First-principles data

Within r2SCAN on HSE06 geometries, the C(i)–Be(C) pair in diamond (C) (charge -1, spin 1/2, about C1 symmetry, nucleus: C with 3 C at 1.51 to 1.53 Å and 1 Be at 1.65 Å, 2.25 Å from the atom with the most spin) (remark: this charge is never the stable one; in a test radical the isotropic part was over 25% off the all-electron value) is found to have an isotropic ¹³C hyperfine coupling constant of 56.3 MHz and a ¹³C anisotropic hyperfine parameter b (A∥ = a + 2b) of 6.76 MHz.